{"formula": "HfO2", "sg": "Pca21", "case": "La on Hf's site next to Y on Hf's site, in its lowest form at each charge", "xc": "DD-r2SCAN", "remark": "not checked against measurements", "Ω_rel at q = 0 [Å³]": 20.0, "strain derivative of the formation energy in charge state 0 under tensile biaxial strain in the (001) plane [meV/%]": -359, "strain derivative of the defect formation energy under uniaxial tension along [100], charge state 0 [meV/%]": -115}
{"formula": "HfSiO4", "sg": "I41/amd", "case": "Al on Si's site next to a vacancy of O, in its lowest form at each charge", "xc": "r2SCAN meta-GGA", "remark": "not checked against measurements", "Ω_rel at q = 0 [Å³]": 1.4}
{"formula": "alpha-aluminium oxide", "case": "Hf substituting for Al next to an Al vacancy (Hf_Al–V_Al), minimum-energy configuration at every charge state", "xc": "DD-r2SCAN", "remark": "not checked against measurements", "relaxation volume in charge state -2 with the Fermi level at the valence band maximum [Å³]": 13.7, "ΔV_rel (q = -2, EF = EC) [Å³]": -2.4, "sensitivity of the defect formation energy to biaxial tensile strain in the (001) plane, charge state -2, electron chemical potential at the VBM [meV/%]": -418, "rate of change of the formation energy with uniaxial-stress tensile strain along [100], q = -2, Fermi energy at the valence band edge, lowest value over orientations [meV/%]": -179, "strain coefficient of the formation energy (tension positive) for uniaxial loading along [100] with free lateral relaxation, most positive over orientations, charge -2, Fermi level at EV [meV/%]": -93}
{"formula": "aluminium nitride (AlN)", "case": "Be substituting for Al next to Ge substituting for Al (Be_Al–Ge_Al), minimum-energy configuration at every charge state", "xc": "DD-r2SCAN", "remark": "the pair may not be bound; not checked against measurements", "relaxation volume in charge state -2 with the Fermi level at the valence band maximum [Å³]": 5.5, "ΔV_rel (q = -2, EF = EC) [Å³]": -8.5, "sensitivity of the defect formation energy to biaxial tensile strain in the (001) plane, charge state -2, electron chemical potential at the VBM [meV/%]": -176, "formation energy change per unit tensile strain under [100] uniaxial stress, q = -2, EF at the valence band maximum [meV/%]": -63}
{"formula": "Si2N2O", "sg": "Cmc21", "case": "interstitial Ag, in the lowest form on its migration path", "xc": "r2SCAN meta-GGA", "remark": "not checked against measurements", "Ω_rel at q = 0 [Å³]": 11.0}
{"formula": "α-calcium difluoride", "case": "La substituting for Ca next to the F self-interstitial (La_Ca–F_i), minimum-energy configuration at every charge state", "xc": "DD-r2SCAN", "remark": "not checked against measurements", "relaxation volume in charge state +1 with the Fermi level at the valence band maximum [Å³]": 16.2, "ΔV_rel (q = +1, EF = EC) [Å³]": 27.6}
{"formula": "sphalerite (zinc(II) sulfide)", "case": "Al substituting for Zn next to a S vacancy (Al_Zn–V_S), minimum-energy configuration at every charge state", "xc": "HSE06 hybrid DFT", "remark": "not checked against measurements", "relaxation volume in charge state -1 with the Fermi level at the valence band maximum [Å³]": -17.8, "ΔV_rel (q = -1, EF = EC) [Å³]": -27.9, "minimum dE_f/dε over defect orientations for biaxial tensile strain in the (001) plane, q = -1, EF at the VBM [meV/%]": 17, "biaxial strain coefficient of the defect formation energy ((001) plane, tensile positive), highest value over all orientations, charge state -1, Fermi energy at the valence-band edge [meV/%]": 171, "rate of change of the formation energy with uniaxial-stress tensile strain along [110], q = -1, Fermi energy at the valence band edge, lowest value over orientations [meV/%]": -16, "strain coefficient of the formation energy (tension positive) for uniaxial loading along [110] with free lateral relaxation, most positive over orientations, charge -1, Fermi level at EV [meV/%]": 91}
{"formula": "monoclinic gallia", "case": "N substituting for O next to Sn substituting for Ga (N_O–Sn_Ga), minimum-energy configuration at every charge state", "xc": "DD-r2SCAN", "remark": "not checked against measurements", "relaxation volume in charge state +1 with the Fermi level at the valence band maximum [Å³]": 8.2, "ΔV_rel (q = +1, EF = EC) [Å³]": 15.4}
{"formula": "rhombohedral perovskite lanthanum aluminum oxide", "case": "Ca substituting for La next to Hf substituting for Al (Ca_La–Hf_Al), minimum-energy configuration at every charge state", "xc": "HSEsol", "remark": "rough, as the host's stress is far from linear; not checked against measurements", "relaxation volume in charge state +1 with the Fermi level at the valence band maximum [Å³]": 13.8, "ΔV_rel (q = +1, EF = EC) [Å³]": 12.0}
{"formula": "zinc-blende GaAs", "sg": "F-43m", "case": "Si on Ga's site next to a vacancy of Ga, in its lowest form at each charge", "xc": "DD-r2SCAN", "relaxation volume in charge state -1 with the Fermi level at the valence band maximum [Å³]": -16.8, "ΔV_rel (q = -1, EF = EC) [Å³]": -35.1, "minimum dE_f/dε over defect orientations for biaxial tensile strain in the (001) plane, q = -1, EF at the VBM [meV/%]": 81, "biaxial strain coefficient of the defect formation energy ((001) plane, tensile positive), highest value over all orientations, charge state -1, Fermi energy at the valence-band edge [meV/%]": 101, "rate of change of the formation energy with uniaxial-stress tensile strain along [110], q = -1, Fermi energy at the valence band edge, lowest value over orientations [meV/%]": 14, "strain coefficient of the formation energy (tension positive) for uniaxial loading along [110] with free lateral relaxation, most positive over orientations, charge -1, Fermi level at EV [meV/%]": 71}
{"formula": "alpha-quartz silicon(IV) oxide", "sg": "#154", "case": "Au substituting for Si (Au_Si), minimum-energy configuration at every charge state", "xc": "HSE06 hybrid DFT", "remark": "depends on the cell's size; not checked against measurements", "relaxation volume in charge state -1 with the Fermi level at the valence band maximum [Å³]": 39.7, "ΔV_rel (q = -1, EF = EC) [Å³]": 22.9, "sensitivity of the defect formation energy to biaxial tensile strain in the (001) plane, charge state -1, electron chemical potential at the VBM [meV/%]": -100, "rate of change of the formation energy with uniaxial-stress tensile strain along [100], q = -1, Fermi energy at the valence band edge, lowest value over orientations [meV/%]": -86, "strain coefficient of the formation energy (tension positive) for uniaxial loading along [100] with free lateral relaxation, most positive over orientations, charge -1, Fermi level at EV [meV/%]": 26}
{"formula": "cubic BAs", "sg": "F-43m", "case": "Si on B's site next to a vacancy of B, in its lowest form at each charge", "xc": "DD-r2SCAN", "remark": "not checked against measurements", "relaxation volume in charge state -1 with the Fermi level at the valence band maximum [Å³]": 11.1, "ΔV_rel (q = -1, EF = EC) [Å³]": 12.2, "minimum dE_f/dε over defect orientations for biaxial tensile strain in the (001) plane, q = -1, EF at the VBM [meV/%]": -170, "biaxial strain coefficient of the defect formation energy ((001) plane, tensile positive), highest value over all orientations, charge state -1, Fermi energy at the valence-band edge [meV/%]": -124, "rate of change of the formation energy with uniaxial-stress tensile strain along [110], q = -1, Fermi energy at the valence band edge, lowest value over orientations [meV/%]": -117, "strain coefficient of the formation energy (tension positive) for uniaxial loading along [110] with free lateral relaxation, most positive over orientations, charge -1, Fermi level at EV [meV/%]": -4}
{"formula": "4H-carborundum", "case": "Sc substituting for Si next to a C vacancy (Sc_Si–V_C), minimum-energy configuration at every charge state", "xc": "r2SCAN meta-GGA", "remark": "not checked against measurements", "relaxation volume in charge state +1 with the Fermi level at the valence band maximum [Å³]": 5.1, "ΔV_rel (q = +1, EF = EC) [Å³]": 5.5, "sensitivity of the defect formation energy to biaxial tensile strain in the (001) plane, charge state +1, electron chemical potential at the VBM [meV/%]": -206, "rate of change of the formation energy with uniaxial-stress tensile strain along [100], q = +1, Fermi energy at the valence band edge, lowest value over orientations [meV/%]": -97, "strain coefficient of the formation energy (tension positive) for uniaxial loading along [100] with free lateral relaxation, most positive over orientations, charge +1, Fermi level at EV [meV/%]": -53}
{"formula": "zinc-blende InP", "sg": "F-43m", "case": "interstitial Zr, in the lowest form on its migration path", "xc": "GGA-PBEsol", "remark": "the same calculation in r2SCAN missed its lab check", "relaxation volume in charge state +4 with the Fermi level at the valence band maximum [Å³]": 37.3, "ΔV_rel (q = +4, EF = EC) [Å³]": 88.7}
{"formula": "wurtzite ZnO", "sg": "P63mc", "case": "Ag on Zn's site next to Si on Zn's site, in its lowest form at each charge", "xc": "r2SCAN meta-GGA", "remark": "not checked against measurements", "relaxation volume in charge state +2 with the Fermi level at the valence band maximum [Å³]": 7.6, "ΔV_rel (q = +2, EF = EC) [Å³]": 10.9, "sensitivity of the defect formation energy to biaxial tensile strain in the (001) plane, charge state +2, electron chemical potential at the VBM [meV/%]": -150, "rate of change of the formation energy with uniaxial-stress tensile strain along [100], q = +2, Fermi energy at the valence band edge, lowest value over orientations [meV/%]": -57, "strain coefficient of the formation energy (tension positive) for uniaxial loading along [100] with free lateral relaxation, most positive over orientations, charge +2, Fermi level at EV [meV/%]": -18}
{"formula": "C", "sg": "Fd-3m", "case": "Sb on C's site at the intrinsic stacking fault on (111), charge 0, with its carrier, as in a heavily doped crystal", "xc": "r2SCAN (VASP)", "relaxation volume at a bulk-like site far from the fault plane [Å³]": 18.3}